Formula; Symmetry; Functional; Result
Sc4Co2RuGa intermetallic; R-3m, No. 166; r2SCAN; Curie-Weiss temperature θ_CW -33 K
WMo2O6; P42/mnm; r2SCAN with spin–orbit coupling; "magnetocrystalline anisotropy K 0.28 MJ/m³; MCA energy 0.094 meV per magnetic atom"